DFT results

[r²SCAN+rVV10] α-cristobalite SiO2(101) with 4.9 single silanols per nm², band of the antisymmetric Hf-O stretch of O bonded to C and Hf (one mode per cell) at the reacting site after the step O-Hf(OMe)3* → O-HfH(OMe)2* + H2C=O (earlier: Hf(OMe)4 monomer binds at O-H and loses OMe as MeOH), 1.6 nm² cell (remark: the product may have lower forms): average interatomic distance in the bonds that stretch = 2.001 Å, longitudinal interatomic force constant (Cartesian IFC) of the bond = 14.4 eV/Å²
[r²SCAN+rVV10] amorphous InGaZnO4 with a surface OH density of 6.9 nm⁻², band of the antisymmetric W-F stretch of F bonded to W (mixed with the W-O stretch of OH bonded to Ga and W; the lower in wavenumber of 2 such; one mode per cell) at the reacting site after the step O-WF5* + H2O → O-WF4(OH)* + HF (earlier: WF6 binds at O-H and loses F as HF), supercell cross-section 1.2 nm² (remark: one small patch, and a learned potential made the glass; the product may have lower forms): average interatomic distance in the bonds that stretch = 1.925 Å, longitudinal interatomic force constant (Cartesian IFC) of the bond = 15.8 eV/Å², assigned motion's contribution to the vibrational band = 37 %
[r²SCAN+rVV10] hydroxyl-covered (0001) face of alpha-Al2O3 with 15.3 bridged OH groups/nm², band of the antisymmetric Ru-C stretch of C bonded to O and Ru (mixed with the skeletal bend at C bonded to three C and Ru; the higher in wavenumber of 2 such; one mode per cell) at the reacting site after the step Ru(dmbd)(CO)3 → Ru(dmbd)(CO)2* + CO (dmbd = 2,3-dimethylbutadiene), supercell cross-section 1.4 nm² (remark: the product may have lower forms): average interatomic distance in the bonds that stretch = 1.876 Å, longitudinal interatomic force constant (Cartesian IFC) of the bond = 11.3 eV/Å², assigned motion's contribution to the vibrational band = 25 %
[PBEsol] (0001)-oriented β-Si3N4 with 6.0 NH2 and 6.0 NH surface species per nm², band of the symmetric Si-O stretch of O bonded to C and Si (mixed with the Si-C stretch of CH2 bonded to C and Si; skeletal bend at Si bonded to C, N and two O; the higher in wavenumber of 2 such; one mode per cell) at the reacting site after the step N-H* + Si(nPr)(OMe)3 → N-Si(nPr)(OMe)2* + MeOH, supercell cross-section 1.5 nm² (remark: the product may have lower forms): average interatomic distance in the bonds that stretch = 1.668 Å